Computed values

compound	space group	case	method	remark	result
Cu2SiS3	Fdd2	Te dopant on a S site (Te_{S}) (site 3 of 3), substituted fraction x = 1/12	r2SCAN meta-GGA	-	substitution energy 1.16 eV
SrIrNiSb2	P4/nmm	(100) surface, 6.8 Å film	DFT (PBEsol)	-	work function φ 3.85 eV
Fr2NbSeBr5	I4mm	(100) face, film thickness 3.8 Å	HSE06 hybrid DFT	-	ionization potential (IP) 6.59 eV
CdHg2Zn2Se5	Imm2	-	r²SCAN+D4+SOC	doubtful: it includes the strain energy of another functional's geometry	formation energy from the elements -0.57 eV atom⁻¹
Hf5IrGa2	Fmmm	neutral Ir-on-Ga antisite, 32-atom cell, from the pure elements	r²SCAN+SOC	doubtful: it includes the strain energy of another functional's geometry	energy of formation -0.95 eV
CsRbPdS2	Imm2	-	DFT (PBEsol)	-	K0 35 GPa
Sc2Pt9Ni	P4/mmm	Ag dopant on a Pt site (Ag_{Pt}) (site 1 of 4), substituted fraction x = 1/18	DFT (PBEsol)	-	near-Fermi-level density of states (DOS, window half-width ≈ 0.4 eV) 0.972 states/eV per atom; spin polarisation in the vicinity of the Fermi level -5.90 %
Ga4Al3P2As5	R3m	In dopant on a Ga site (In_{Ga}) (site 3 of 4), substituted fraction x = 1/12	r²SCAN+rVV10	-	substitution energy 0.39 eV